Calculated properties

Crystal; Case; Functional; Remark; Result
Zn2SnO4 (P4122) with 12.5% of the Sn sites occupied by Ta (1.5×10²¹ cm⁻³); periodic array of neutral dopants, at the undoped r2SCAN lattice, no spin-orbit coupling; r²SCAN; not checked against measurements; dopant scattering strength for electrons 1.69 eV from the band edge at scattering vector 0.81 Å⁻¹, as rms matrix element times cell volume 43 eV Å³
BAs (F-43m) with Si replacing 1.56% of the B atoms (5.7×10²⁰ cm⁻³); periodic array of neutral dopants, at the undoped r2SCAN lattice, no spin-orbit coupling; r²SCAN; not checked against measurements; dopant scattering strength for electrons 0.01 eV from the band edge at scattering vector 0.66 Å⁻¹, as rms matrix element times cell volume 24 eV Å³
β-Ga2O3 (C2/m) with substitutional Re_Ga at a concentration of 1.6×10²¹ cm⁻³ (4.17% of Ga sites); periodic array of neutral dopants, site beside 6 O, at the undoped r2SCAN lattice, site symmetry m, no spin-orbit coupling; HSE06 on r²SCAN geometries; not checked against measurements; dopant scattering strength for electrons 1.21 eV from the band edge at scattering vector 0.67 Å⁻¹, as rms matrix element times cell volume 58 eV Å³
zirconium-doped anatase TiO2 (I41/amd), 6.25% Ti-site substitution, 1.8×10²¹ cm⁻³; periodic array of neutral dopants, at the undoped r2SCAN lattice, no spin-orbit coupling; TASK on r²SCAN geometries; not checked against measurements; dopant scattering strength for electrons 0.12 eV from the band edge at scattering vector 0.66 Å⁻¹, as rms matrix element times cell volume 36 eV Å³
AlAs:Te (F-43m, [Te] = 1.4×10²¹ cm⁻³, 6.25% of the As sublattice); periodic array of neutral dopants, at the undoped r2SCAN lattice, no spin-orbit coupling; HSE06 on r²SCAN geometries; not checked against measurements; dopant scattering strength for electrons 0.00 eV from the band edge at scattering vector 1.11 Å⁻¹, as rms matrix element times cell volume 86 eV Å³
BAs:Si (F-43m, [Si] = 2.3×10²¹ cm⁻³, 6.25% of the B sublattice); periodic array of neutral dopants, at the undoped r2SCAN lattice, no spin-orbit coupling; LAK on r²SCAN geometries; not checked against measurements; dopant scattering strength for electrons 0.22 eV from the band edge at scattering vector 1.31 Å⁻¹, as rms matrix element times cell volume 35 eV Å³
BP (F-43m) with Se on 1.56% of the P sites (6.7×10²⁰ cm⁻³); periodic array of neutral dopants, at the undoped r2SCAN lattice, no spin-orbit coupling; LAK on r²SCAN geometries; not checked against measurements; dopant scattering strength for electrons 0.04 eV from the band edge at scattering vector 0.69 Å⁻¹, as rms matrix element times cell volume 2 eV Å³
AlAs (F-43m) with Te replacing 3.12% of the As atoms (6.8×10²⁰ cm⁻³); periodic array of neutral dopants, at the undoped r2SCAN lattice, no spin-orbit coupling; r²SCAN; not checked against measurements; dopant scattering strength for electrons 0.00 eV from the band edge at scattering vector 1.11 Å⁻¹, as rms matrix element times cell volume 73 eV Å³